{"formula": "[MoCl₅(H₂O)]⁻ in aqueous solution", "case": "octahedrally coordinated, triplet spin state", "xc": "ωB97M-V/SMD//B3LYP-D4 with no outer waters", "IAO partial charge of Mo [e]": 1.25, "mean q_IAO per Cl ligand [e]": -0.48, "net charge on the water ligand from IAO population analysis [e]": 0.18, "max q_IAO(H) [e]": 0.440, "spin population ρs(Mo)": 1.84}
{"formula": "gas-phase dissociative electron attachment e⁻ + MoMeCl5 → MoCl5⁻ + CH3", "xc": "PBE0-D3(BJ)//ωB97X-D3(BJ)", "remark": "not checked against measurements", "0 K thermochemical threshold energy [eV]": -3.70}
{"formula": "aqueous conversion of [GeF(OH)3(H2O)] (trigonal bipyramidal, singlet) to [GeF(OH)3] (tetrahedral, singlet)", "case": "any H2O consumed or released counted as liquid water", "xc": "r²SCAN-D4/SMD//B3LYP-D4 with no outer waters", "remark": "not checked against measurements", "change in standard Gibbs free energy at 25 °C [kJ mol⁻¹]": -3.1}
{"formula": "borosilicate glass with 4 B per 15 Si and one extra Mo atom", "case": "q = +1, ensemble mean over amorphous models, lowest-energy site in each", "xc": "r²SCAN", "remark": "the glass is a bond-switching model", "atoms-in-molecules (AIM) charge on Mo [e]": 0.88, "total spin moment M_tot [μB]": 5}
{"formula": "GaP", "case": "Zr_{Ga} center", "xc": "r²SCAN with HSE06 band edges", "remark": "such peaks were too low in GaN; this method missed its lab check on levels", "emission peak energy for radiative hole capture in charge state 0 [eV]": 1.22}
{"formula": "4H-SiC", "case": "Arᵢ center", "xc": "r²SCAN with HSE06 band edges", "remark": "the carriers may be the host's own; a lower state may be missing", "ZPL position for hole capture by a center of charge 0 [eV]": 1.76, "lattice relaxation energy for hole capture by the 0 charge state [eV]": 0.63, "mean energy of the phonons coupled to hole capture by a centre of charge 0 [meV]": 85, "lower bound on the Huang–Rhys factor S for hole capture in charge state 0": 7.4, "crossing-point barrier for nonradiative multiphonon hole capture by the center in charge state 0 [eV]": 0.51, "emission bandwidth at 300 K for hole capture by a center of charge 0 [eV]": 0.56}
{"formula": "aqueous reaction of HF₂⁻ with [In(OH)₃-OSi(OH)₃]⁻ (a cluster representing a silicate of In) that breaks the In–O bond", "case": "with 3 extra explicit water molecules and 1 M etchant, route where the new group first attaches to the metal", "xc": "ωB97M-V/SMD//B3LYP-D4", "remark": "this method missed its lab check; continuum solvation is poor at so high a charge; includes the metal's uptake of water; the metal may hold too few waters; forms with a further bridge, which can be much lower, were left out", "electronic energy of the reactant complex relative to the isolated reactants [kJ mol⁻¹]": -91.2, "electronic energy of the first saddle point (In–F bond formation) measured from the separated reactants [kJ mol⁻¹]": -81.0, "ΔE_elec(separated reactants → IM1, bond unbroken, new metal-bound group other than H2O) [kJ mol⁻¹]": -103.3, "Eel(TS2, In–F forming) − Eel(separated reactants) [kJ mol⁻¹]": -101.6, "electronic energy of IM2 (uncleaved, with a new non-water group attached to the metal) relative to the sum of the isolated reactant energies [kJ mol⁻¹]": -115.1, "ΔEel for separated reactants → TS3 (2 H transferred) [kJ mol⁻¹]": -72.8}
{"formula": "TaBr₅", "sg": "Pnma, no. 62", "xc": "rev-vdW-DF2", "remark": "not checked against measurements", "E_form (from solid Ta and Br₂ gas) [eV per atom]": -1.18}
{"formula": "SiBr₂Cl adsorbed on the Si-terminated Mo₃Si(110) surface", "xc": "RPBE//rev-vdW-DF2", "remark": "the same calculation in rev-vdW-DF2 missed its lab check", "energy of formation from HCl(g), SiH₄(g), HBr(g) and H₂(g) [eV]": -2.68}
{"formula": "dissociation step *Mo(C₆H₆)(CO) → *Mo(C₆H₆) + *CO on O/Mo(110) with 8.0 O atoms per nm² already on the surface", "case": "cell cross-section 1.12 nm^2", "xc": "optB88-vdW//rev-vdW-DF2", "remark": "the same calculation in rev-vdW-DF2 missed its lab check on clean surfaces' barriers; the layer rearranges into a higher form than its reference, and a lower one may exist; the barrier may be too high, as the path starts above the reactants' lowest state", "ETS − EIS, with the adsorbed reactant as initial state [eV]": 0.99}
{"formula": "CuAu-I Ga₀.₅Al₀.₅As", "case": "Kᵢ center, chemically ordered alloy", "xc": "r²SCAN", "remark": "this charge state isn't settled", "Bader charge on K for defect charge state q = -1 [e]": 0.72}
{"formula": "a Si dangling bond (backed by two Si and one O) near the interface of HfO2/SiO2 on Si(001)", "case": "0.5 Å into the Si from interface 4, the lower (001) face of Si against SiO2, total charge 0, reaction: Si-H + H2O → Si-OH + H2", "xc": "r²SCAN + harmonic transition-state theory", "remark": "one path at one site in one model; more than one step, with one saddle converged; only H's modes are counted; no tunnelling; not checked against measurements", "kf,H/kf,D at 125 °C": 4.0, "kf,H/kf,D at 400 °C": 2.5}
{"formula": "amorphous InGaZnO4", "case": "O atom (neighbours Ga at 1.84 Å (which has 4 O), In at 2.12 Å (5 O), In at 2.16 Å (5 O); 3.27 Å from the defect) at an O vacancy holding one H (charge -1; as H on metal; the missing O was bonded to 3 In and 1 Ga; nearest metals Ga at 1.5 Å, Zn at 1.9 Å, Ga at 2.2 Å, Zn at 3.2 Å and Ga at 3.3 Å)", "xc": "HSE06 on r²SCAN geometries", "remark": "such values missed their lab check; a learned potential made the glass; metals trap two of the electrons, and in HSE06 such forms are almost never as stable as charge +1", "¹⁷O C_Q [MHz]": 5.38, "EFG tensor asymmetry": 0.31}
{"formula": "monoclinic (P21/c) ZrO2 with Ge on 6.25% of the cation sites, with the dopants filling adjacent cation planes in turn, normal to the polar phase's c axis", "case": "stress-free, Zr30Ge2O64 cell", "xc": "r²SCAN", "remark": "not checked against measurements", "energy above the polar orthorhombic phase (Pca2_1) [meV per formula unit]": -42.7}
{"formula": "NO/ε-TaN(101̄1) (N-terminated surface)", "xc": "r²SCAN+rVV10//rev-vdW-DF2", "remark": "the same calculation in rev-vdW-DF2 missed its lab check on binding energies", "Gibbs free energy change on adsorption (harmonic) at 200 °C and 10 Pa [eV]": -3.38, "Gibbs free energy change on adsorption (harmonic) at 300 °C and 10 Pa [eV]": -3.12, "Gibbs free energy change on adsorption (harmonic) at 400 °C and 10 Pa [eV]": -2.86}
{"formula": "dangling bond on a Si atom with two Si-Ge bonds and one Si-Si bond near the interface of a HfO₂/SiO₂ gate stack on Si₀.₇₅Ge₀.₂₅(001) pseudomorphically strained to Si", "case": "0.6 Å into the Si0.75Ge0.25 from interface 4, the lower (001) face of Si0.75Ge0.25 against SiO2, total charge +1, reaction: Si-H + H in a bond of the channel → bare Si + H2", "xc": "HISS", "remark": "one path at one site in one model; an end point may not be fully relaxed; the same calculation in HSE06 missed its lab check", "relative IS energy (reference: neutral dangling bond alone + H₂ gas + hole at Ev of Si₀.₇₅Ge₀.₂₅) [eV]": -0.23, "saddle-point energy referenced to the lone neutral dangling bond, a free H₂ molecule and a hole at the Si₀.₇₅Ge₀.₂₅ VBM [eV]": 0.66}
{"formula": "amorphous In-Ga-Zn oxide (In:Ga:Zn = 1:1:4)", "case": "Zn atom (bonded to 4 O at 1.87 to 2.13 Å) (the higher in coupling of 2 such), defect-free, quenched sample 2", "xc": "r²SCAN", "remark": "such values missed their lab check; a learned potential made the glass; the sign means little, as η is near 1", "QCC C_Q for Zn-67 [MHz]": -28.4, "EFG tensor asymmetry": 0.99}
{"formula": "gas-phase dissociative ionization e⁻ + ZrF2(NMe2)2 → ZrF(NMe2)2 + F⁺ + 2 e⁻", "xc": "B2GP-PLYP-D3(BJ)//ωB97X-D3(BJ)", "remark": "not checked against measurements", "0 K thermochemical threshold energy [eV]": 24.08}
{"formula": "amorphous oxide with a metal composition of In:Ga:Zn = 5:1:3", "case": "O atom (bonded to 2 In and 1 Zn at 1.97 to 2.13 Å), quenched, defect-free, sample ID 3", "xc": "LAK on r²SCAN geometries", "remark": "such values missed their lab check; a learned potential made the glass", "¹⁷O C_Q [MHz]": 2.64}
{"formula": "gas-phase dissociative ionization e⁻ + 1,3-C4H6 → CH2CHCHCH⁺ (rearranged) + H + 2 e⁻", "case": "parent molecule: 1,3-butadiene", "xc": "PBE0-D3(BJ)//ωB97X-D3(BJ)", "0 K thermochemical threshold energy [eV]": 11.62}
{"formula": "electron-impact ion-pair formation from gas-phase BBr₂(SH) giving BBr(SH)⁺ and Br⁻", "xc": "r²SCAN-D4//ωB97X-D3(BJ)", "remark": "not checked against measurements", "0 K thermochemical threshold energy [eV]": 8.03}
{"formula": "electron-impact ion-pair formation from gas-phase CHBr giving CH⁺ and Br⁻", "xc": "B2GP-PLYP-D3(BJ)//ωB97X-D3(BJ)", "remark": "not checked against measurements; a ground state's spin is unsure", "0 K thermochemical threshold energy [eV]": 10.79}
{"formula": "the reaction Ru(C6H6)(chd)* → Ru(C6H6)* + chd* on Ru(0001) precovered with 1.3 chd per nm²", "case": "1.59 nm² cell, chd: 1,3-cyclohexadiene", "xc": "harmonic transition-state theory on RPBE//rev-vdW-DF2", "remark": "the search may have missed a lower arrangement of the layer; only an estimate, as no saddle converged; may be too fast, as any rise to the separated fragments isn't counted; the reactant is unbound in this method, so this means little", "log10 kf(200 °C) in s⁻¹": -22.4, "log10 kf(300 °C) in s⁻¹": -16.0, "log10 kf(400 °C) in s⁻¹": -11.4}
{"formula": "an antiparallel bilayer of ZrSe2 in AbC AcB stacking", "case": "under a vertical pressure of 8 GPa, sites lettered from the bottom, anions in capitals", "xc": "HSE06 on r²SCAN+rVV10 geometries", "remark": "not checked against measurements", "average electrostatic potential at the top-layer atoms relative to the bottom-layer atoms [mV]": 35.5}
{"formula": "O vacancy with added N near the amorphous HfO₂/amorphous In₃GaZn₂O₈ interface", "case": "distance from interface 2 into the amorphous In₃GaZn₂O₈: 0.5 Å", "xc": "HSE", "remark": "one site in one model; the defect moves or rebonds away from this site; a lower structure may be missing; includes a wider rearrangement of the stack; not checked against measurements", "binding energy Eb referenced to an isolated N atom, positive for a bound state, with the defect charge unchanged at +2 [eV]": 1.58, "nitrogen binding energy (positive when bound, relative to the free atom) for EF at the top of the valence band of amorphous In₃GaZn₂O₈ [eV]": 2.62, "energy released on binding a free N atom, with the Fermi level at mid-gap of amorphous In₃GaZn₂O₈ [eV]": 1.58, "N binding energy with EF at the conduction band edge of a-In₃GaZn₂O₈ (free-atom reference, positive = bound) [eV]": 2.74}
{"formula": "isolated neutral I–Cs diatomic system", "case": "ΔE = E_pair − ΣE_atom, lowest electronic state identified", "xc": "scalar-relativistic Hartree-Fock", "remark": "not checked against measurements", "potential energy of interaction with the atoms 0.35 Å apart [eV]": 10364.1, "potential energy of interaction with the atoms 0.4 Å apart [eV]": 7243.2, "potential energy of interaction with the atoms 0.45 Å apart [eV]": 5200.6, "potential energy of interaction with the atoms 0.5 Å apart [eV]": 3828.3, "potential energy of interaction with the atoms 0.6 Å apart [eV]": 2130.9, "potential energy of interaction with the atoms 0.7 Å apart [eV]": 1297.4}
{"formula": "H₃PO₄-aided B-O hydrolysis step in the aqueous etching of borosilicate glass (cluster model B(OH)F-OSi(OH)₃)", "case": "extra explicit waters: 3, etchant: 1 M, mechanism: associative", "xc": "ωB97M-V/C-PCM//B3LYP-D4", "remark": "this method missed its lab check", "ΔG of the reactant complex vs. separated reactants (25 °C) [kJ mol⁻¹]": 11.9, "Gibbs free energy of the first transition state (B-O bond formation) relative to the separated reactants at 25 °C [kJ mol⁻¹]": 32.5, "Gibbs free energy of the first intermediate (adduct) relative to the separated reactants at 25 °C [kJ mol⁻¹]": -3.0, "relative free energy at 25 °C of the adduct formed as the second intermediate, with the sum of the isolated reactants set to zero [kJ mol⁻¹]": 21.1, "relative Gibbs energy of TS3 (B-O scission and H transfer, 25 °C, separated reactants = 0) [kJ mol⁻¹]": 54.3, "Gibbs free energy of the product complex relative to the separated reactants at 25 °C [kJ mol⁻¹]": 24.0}
{"formula": "amorphous oxide with a metal composition of In:Ga:Zn = 2:1:1", "case": "In atom (bonded to 5 O and 1 H; to 6 O without the defect; 1.94 Å from the defect) at an O vacancy holding two H (charge +2; as one H on metal and a hydroxyl; the missing O was bonded to 3 In; nearest metals In at 1.9 Å, In at 2.1 Å, In at 2.3 Å, In at 3.1 Å and Ga at 3.3 Å)", "xc": "r²SCAN", "remark": "such values missed their lab check, which had only other elements; a learned potential made the glass", "¹¹⁵In quadrupole coupling C_Q (eQV_zz/h) [MHz]": 82, "EFG tensor asymmetry": 0.64}
{"formula": "indium-doped wurtzite AlN (8.33% of cation sites)", "case": "(0001) film, equibiaxial strain 0%, one SQS realization, cell contents Al₄₄In₄N₄₈", "xc": "r²SCAN+rVV10", "remark": "not checked against measurements", "low-frequency dielectric constant for E ⊥ c, clamped cell": 8.07, "static relative permittivity εr along c at constant strain": 9.46}
{"formula": "pristine α-Al₂O₃(0001)", "case": "surface O atom (bonded to 3 Al, and to Al of the adsorbate; 0.2 Å below the adsorbate-free surface's top heavy atom; one of 3 alike) beside intact adsorbed AlMe3, coverage 0.73 × 10¹⁴ cm⁻²", "xc": "HSE06 ΔSCF on r²SCAN+rVV10 geometries", "remark": "its lab check passed, but had no case like this; at best metastable, as a reacted form is lower", "O 1s binding energy (referenced to the vacuum level of the adsorbate-free surface, calibrated to one measured line) [eV]": 536.16, "oxygen 1s core-electron binding energy shift (ΔCEBE) from the same level in the substrate [eV]": 0.92}
{"formula": "ZnO", "case": "Li_{Zn}-V_{Zn} complex, charge -2, spin 1/2, about C1 symmetry, nucleus: Zn with 4 O at 1.95 to 1.97 Å, 1.97 Å from the atom with the most spin", "xc": "r²SCAN on HSE06 geometries", "eQV_zz/h (⁶⁷Zn) [MHz]": 11.5, "spin density integrated over the atom's Voronoi cell [electrons]": 0.010}
{"formula": "amorphous SiO₂ surface with 4.1 OH groups per nm²", "case": "band of the O-H stretch of hydrogen-bonded OH bonded to Si (the highest in wavenumber of 3 such; one mode per cell) at the reacting site before the step O-H* + HfCl4 → O-HfCl3* + HCl, supercell cross-section 1.5 nm²", "xc": "r²SCAN+rVV10", "remark": "not checked against measurements; one small patch, and a learned potential made the glass", "absolute IR intensity A per cell (E-field perpendicular to the surface) [km/mol]": 7.7}